DFT results

| Formula | Symmetry | Functional | Result |
|---|---|---|---|
| BaPdF₆ | Fm-3m | SevenNet-0 (machine-learned potential) | volume per atom 23.2 Å³ per atom |
| In₂CF₂ | P-3m1 | HSE06 | calculated lowest direct band-gap energy E_dir 0.482 eV |